Computed values

We ran r2SCAN on W_Al (6-fold site) in δ-Pd2Al3 (3.7% W-doped) and found that its lattice constant a is 4.233 Å, its lattice constant c is 5.155 Å, its mean distance from the doped site to its 6 nearest neighbours is 2.603 Å and its change in volume per atom is 0.672 %.
We ran r2SCAN on Zr_Hf in Hf2WCr3 (R-3m, no. 166) (12.5% Zr-doped) and found that its lattice constant a is 5.072 Å, its lattice constant c is 12.59 Å, its mean distance from the doped site to its 16 nearest neighbours is 3.026 Å and its change in volume per atom is 0.260 %.